Computed values

Co3NiSi8 (space group Pm-3m), +4.5% biaxial strain in the (110) plane, other dimensions held by HSE06 hybrid DFT -> theoretical band gap 0.00 eV
B1 CdSe, (001) plane strained biaxially by +2%, remaining dimensions unchanged by HSE12 -> lowest optical phonon at the zone centre (negative if imaginary) 42.85 cm⁻¹